DFT results

RPBE//rev-vdW-DF2 predicts that the C6H6 adlayer on the Si-terminated (10-11) surface of hexagonal MoSi2 (in-plane cell area 1.78 nm²) (remark: not checked against measurements) has a mean adsorption energy (per adsorbate, negative for favorable adsorption) at a surface density of 0.6 nm⁻² of 0.23 eV, a mean adsorption energy (per adsorbate, negative for favorable adsorption) at a surface density of 1.1 nm⁻² of 0.22 eV, a mean adsorption energy (per adsorbate, negative for favorable adsorption) at a surface density of 1.7 nm⁻² of 0.23 eV, a mean adsorption energy (per adsorbate, negative for favorable adsorption) at a surface density of 2.2 nm⁻² of 0.23 eV, a mean adsorption energy (per adsorbate, negative for favorable adsorption) at a surface density of 2.8 nm⁻² of 0.22 eV and a mean adsorption energy (per adsorbate, negative for favorable adsorption) at a surface density of 3.4 nm⁻² of 0.24 eV.